DFT results

Calculations on Cu7Al (Fm-3m) with DFT (r2SCAN) yield an electron phonon coupling lambda of 0.18, a three lowest branches share of lambda of 22 %, a superconducting temperature of 0.00 K, a superconducting temperature anisotropic of 0.00 K, a Sommerfeld coefficient with phonon enhancement of 6.1 mJ/(K² mol of formula units) and a states of both spins at Fermi level of 0.27 per eV per atom. Calculations on Zr4Sb2AsP (#164) with DFT (r2SCAN) yield an electron phonon coupling lambda of 0.17, a three lowest branches share of lambda of 17 %, a superconducting temperature of 0.00 K, a superconducting temperature anisotropic of 0.00 K, a Sommerfeld coefficient with phonon enhancement of 6.6 mJ/(K² mol of formula units) and a states of both spins at Fermi level of 0.30 per eV per atom. With DFT (r2SCAN), we obtain for hexagonal YPdAl (#189) an electron phonon coupling lambda of 0.51, a three lowest branches share of lambda of 26 %, a superconducting temperature of 1.0 K, a superconducting temperature anisotropic of 1.2 K, a superconducting temperature by McMillan's formula of 1.2 K and a superconducting temperature by Allen and Dynes formula of 1.2 K. Calculations on CrB-type ZrAl with DFT (r2SCAN) yield an electron phonon coupling lambda of 0.44, a three lowest branches share of lambda of 56 %, a superconducting temperature of 0.58 K, a superconducting temperature anisotropic of 0.62 K, a superconducting temperature by McMillan's formula of 0.67 K and a superconducting temperature by Allen and Dynes formula of 0.68 K.